Simulation summary

r2SCAN run on N_O in amorphous Ga-Zn oxide (Ga:Zn = 2:1), site: O, original coordination: 3 Ga (1.87, 1.90, 1.94 Å), Fermi level: CBM, reference states: ½N2 and ½O2 (remark: a learned potential made the glass; not checked against measurements, and a related check on crystals missed; one site in one model) finished: E_form, charge state +1 = 6.16 eV, E_form, charge state -1 = 3.09 eV
r2SCAN+rVV10//rev-vdW-DF2 run on Hf(NH)I adsorbed on Hf/N-terminated HfN(100) (remark: the same calculation in rev-vdW-DF2 missed its lab check; the program warned about an electronic state) finished: E_f (vs. Hf(s), HI(g), NH3(g), H2(g)) = -3.78 eV
r2SCAN run on F at an interstitial site in amorphous In-Ga-Zn oxide (In:Ga:Zn = 1:4:1 at. ratio), site where it relaxes to a fluoride ion in charge state -1, F coordinated to two Ga atoms at 1.91 and 2.09 Å, EF at the CBM, relative to ½F2 (remark: a learned potential made the glass; not checked against measurements; one site in one model) finished: E_form, charge state -1 = -3.48 eV
r2SCAN+rVV10//rev-vdW-DF2 run on SiH on Si-terminated RhSi(011) (MnP prototype, axes b < a < c) (remark: the same calculation in rev-vdW-DF2 missed its lab check) finished: E_f (vs. SiH4(g), H2(g)) = -0.62 eV
HISS run on interstitial water molecule (undissociated or as an OH pair) in a-Ga2O3, at a site beside a void where it rests at charge 0 as two hydroxyls, with O bonded to Ga at 1.89 Å, Ga at 1.92 Å, and O bonded to Ga at 1.93 Å, Ga at 2.14 Å, Fermi level at the conduction band minimum, against water vapour (remark: a learned potential made the glass; not checked against measurements, and a related check on crystals missed; without dispersion; one site in one model) finished: E_form, charge state 0 = -1.63 eV
optB88-vdW//rev-vdW-DF2 run on Mo(CH2CHCH2)(CO)2* on Mo(110) (remark: the same calculation in rev-vdW-DF2 missed its lab check) finished: E_f (vs. Mo(s), CH4(g), H2O(g), H2(g)) = 3.25 eV
r2SCAN+rVV10//rev-vdW-DF2 run on RhCl on CO/Rh(111) at a precoverage of 6.0 CO/nm², A = 1.01 nm² (remark: the same calculation in rev-vdW-DF2 missed its lab check on clean surfaces; the slab's lower magnetic state isn't used) finished: formation energy E_f with respect to solid rhodium and gaseous HCl and H2 = -0.11 eV, E_ads − E_ads(clean surface), positive if weaker = -0.21 eV
HSE06 run on F on O's site in amorphous InGaZnO4, at an O site originally bonded to Ga at 1.89 Å, Zn at 2.07 Å, In at 2.13 Å, Zn at 2.15 Å, Fermi level at the conduction band minimum, against ½F2 and ½O2 (remark: a learned potential made the glass; not checked against measurements; one site in one model) finished: E_form, charge state +1 = -0.98 eV
RPBE//rev-vdW-DF2 run on Al(CH3) adsorbed on Al-terminated Al3Ta(110) (remark: the same calculation in rev-vdW-DF2 missed its lab check) finished: formation energy E_f with respect to solid aluminum and gaseous CH4 and H2 = 0.87 eV
rev-vdW-DF2 run on Al(N(CH3)2) adsorbed on Al-terminated Al3Ti(110) (remark: this method missed its lab check) finished: E_f (vs. Al(s), CH4(g), NH3(g), H2(g)) = 0.95 eV
optB88-vdW//rev-vdW-DF2 run on SiCl3* on Si-terminated tetragonal MoSi2(112) with F* preadsorbed at 16.9 nm⁻², A = 1.24 nm² (remark: the same calculation in rev-vdW-DF2 missed its lab check on clean surfaces; the surface itself rearranges; the layer rearranges into a higher form than its reference, and a lower one may exist; may include a further rebuilding of the surface) finished: reaction energy to form it from the gases HCl, SiH4 and H2 = -1.87 eV
DD-PBE0 run on O_i in a-In-Ga-O (In:Ga = 1:5), at a site where it rests at charge 0 as a peroxide ion, with O bonded to Ga at 1.88 Å, Ga at 1.96 Å, and O bonded to Ga at 1.87 Å, Fermi level at the conduction band minimum, against ½O2 (remark: a learned potential made the glass; not checked against measurements, and a related check on crystals missed; one site in one model) finished: E_form, charge state 0 = 1.19 eV, E_form, charge state -2 = -2.17 eV
HSE06 (relaxed in HSE06) run on O at an interstitial site in amorphous In-Ga-Zn oxide (In:Ga:Zn = 1:2:1 at. ratio), at a site where it rests at charge 0 as a peroxide ion, with O bonded to In at 2.14 Å, In at 2.20 Å, and O bonded to Zn at 2.01 Å, Zn at 2.21 Å, In at 2.25 Å, Fermi level at the conduction band minimum, against ½O2 (remark: a learned potential made the glass; not checked against measurements, and a related check on crystals missed; one site in one model) finished: E_form, charge state 0 = 0.55 eV, E_form, charge state -1 = 0.40 eV, E_form, charge state -2 = -1.04 eV
rev-vdW-DF2 run on Ti(CH3NCH2) adsorbed on Si-terminated C49-TiSi2(021) (axes a < c < b) (remark: this method missed its lab check) finished: E_f (vs. Ti(s), CH4(g), NH3(g), H2(g)) = 0.55 eV
r2SCAN run on an O vacancy near the interface of amorphous SiO2 on amorphous InGaZnO4 (model 2), 6.6 Å into the amorphous InGaZnO4 from interface 1, at a site bonded to 3 Ga + 1 In, Fermi level at the VBM of amorphous InGaZnO4, against O2 molecules (remark: one site in one model; a nearby site is lower; a lower state of another sort isn't counted; a lower structure may be missing; not checked against measurements) finished: E_form(q = +2) = 2.14 eV
r2SCAN run on interstitial F in amorphous In2O3, at a site where it rests at charge -1 as a fluoride ion, with F bonded to In at 2.17 Å, In at 2.26 Å, In at 2.55 Å, Fermi level at the conduction band minimum, against ½F2 (remark: a learned potential made the glass; not checked against measurements; one site in one model) finished: E_form, charge state -1 = -2.81 eV